DFT results

A (11-20)-oriented surface of CuPt-ordered InP0.5As0.5 in R3m (film thickness 4.2 Å) was studied in PW91 (remark: doubtful: it includes the strain energy of another functional's geometry), where its surface energy γ equals 0.41 J m⁻². Within DFT-PBEsol, a (11-20)-oriented surface of In3AsSb2 in P-3m1 (film thickness 6.2 Å) is found to have a surface energy γ of 0.64 J m⁻². Within MEAM (force field), a (0001)-oriented surface of hcp Ni in P63/mmc (film thickness 6.0 Å) is found to have a surface energy γ of 1.55 J m⁻². When Ni (Fm-3m) is measured, the mean surface energy is 2.385 J/m² (high temperature, printed temperature unit doubtful). Within PET-OMat-S (machine-learned potential), the (11-20) surface of ScBC in P63/mmc (7.3 Å film) is found to have a surface energy γ of 1.95 J m⁻². Within PET-MAD-S 1.6 (machine-learned potential), the (110) surface of CsK3 in P4/mmm (11.3 Å film) is found to have a surface energy γ of 0.08 J m⁻². A (010)-oriented surface of ordered Hf0.5Ti0.5Si in Pmc21 (film thickness 5.1 Å) was studied in DFT-PBE, where its surface energy γ equals 2.32 J m⁻². The (100) surface of Si2C in Imm2 (8.1 Å film) was studied in PET-MAD-S 1.6 (machine-learned potential), where its surface energy γ equals 1.81 J m⁻². Within DFT (LDA), a (001)-oriented surface of rock-salt HfC in Fm-3m (film thickness 7.0 Å) (remark: doubtful: it includes the strain energy of another functional's geometry) is found to have a surface energy γ of 2.25 J m⁻². In experiments on HfC (phase not stated), the mean surface energy is 1.825 J/m² (1773 K, multiphase equilibrium). Within PET-OMat-S (machine-learned potential), a (001)-oriented surface of MnFe2Ni3 in P2/m (film thickness 18.2 Å) is found to have a surface energy γ of 2.12 J m⁻². Within DFT (LDA), a (100)-oriented surface of Mn2Sb in P4/nmm (film thickness 5.8 Å) (remark: not the ground state; doubtful: it includes the strain energy of another functional's geometry) is found to have a surface energy γ of 1.79 J m⁻². Within PET-OMAD-S (machine-learned potential), the (10-10) surface of ZrTiN2 in R-3m (4.5 Å film) is found to have a surface energy γ of 2.97 J m⁻². A (100)-oriented surface of tetragonal ZrO2 (film thickness 14.3 Å) was studied in MACE-MPA-0 (machine-learned potential), where its surface energy γ equals 0.80 J m⁻². Measurements on ZrO2 (tetragonal, P42/nmc) find a mean surface energy of 0.9 J/m² (nanostructure, surface enthalpy, nanocrystalline samples, area from XRD crystallite size, oxide melt solution calorimetry). A (100)-oriented surface of ε-Ag3Sn in Pmmn (film thickness 7.3 Å) was studied in PET-OMAD-S (machine-learned potential), where its surface energy γ equals 0.77 J m⁻². A (0001)-oriented surface of Sc2O3 in P-3m1 (film thickness 22.2 Å) was studied in DFT-PBE (remark: doubtful: it includes the strain energy of another functional's geometry), where its surface energy γ equals 0.31 J m⁻². A (001)-oriented surface of TiW in P21/m (film thickness 10.3 Å) was studied in EAM (force field), where its surface energy γ equals 1.61 J m⁻². Within PET-OMAD-S+D3(BJ) (machine-learned potential), a (100)-oriented surface of InGa2N3 in Cmc21 (film thickness 14.9 Å) is found to have a surface energy γ of 2.14 J m⁻². A (110)-oriented surface of FeCoB in Fmmm (film thickness 7.1 Å) was studied in DFT-PBEsol, where its surface energy γ equals 3.01 J m⁻². Within PET-MAD-S 1.6 (machine-learned potential), a (010)-oriented surface of LiC in Immm (film thickness 4.8 Å) is found to have a surface energy γ of 0.88 J m⁻². Within DFT (r2SCAN), the (010) surface of TaVP2 in Imm2 (4.9 Å film) (remark: doubtful: it includes the strain energy of another functional's geometry) is found to have a surface energy γ of 2.85 J m⁻². Within DFT-PBEsol, a (010)-oriented surface of ordered Ga0.2Al0.8As in Cm (film thickness 8.0 Å) is found to have a surface energy γ of 0.77 J m⁻². Within PW91, a (0001)-oriented surface of 4H hexagonal Ag (film thickness 16.3 Å) is found to have a surface energy γ of 0.90 J m⁻². In experiments on Ag (Fm-3m), the mean surface energy is 1.13 J/m² (solid-vapor). A (010)-oriented surface of HfTiN in Cmmm (film thickness 7.5 Å) was studied in rev-vdW-DF2 (remark: doubtful: it includes the strain energy of another functional's geometry), where its surface energy γ equals 2.89 J m⁻². Within PET-OMAD-S (machine-learned potential), a (100)-oriented surface of khatyrkite (Al2Cu) (film thickness 11.9 Å) is found to have a surface energy γ of 1.47 J m⁻². Within PBEsol+D3(BJ), a (0001)-oriented surface of Au2Ag in P-3m1 (film thickness 7.0 Å) is found to have a surface energy γ of 1.59 J m⁻².